| compound | symmetry | functional | computed band gap E_g [eV] |
|---|---|---|---|
| CsNaMg2Sb2 (cesium sodium magnesium antimonide) | P-3m1 | LAK | 1.25 |
| PbTe2 (lead telluride) | I4/mcm | PBEsol | 0.00 |